Calculated properties

PBEsol predicts that tungsten diffusion along the Σ=5 (001) twist boundary of face-centred cubic Rh (remark: the same calculation in r2SCAN missed its lab check) has a migration barrier of the pair of substitutional W and a vacancy on Rh sites (along [310]) of 1.01 eV, a migration barrier of the pair of substitutional W and a vacancy on Rh sites (along [-130]) of 0.98 eV, a migration barrier of the W interstitial or interstitialcy (along [310]) of 1.11 eV and a migration barrier of the W interstitial or interstitialcy (along [-130]) of 1.13 eV.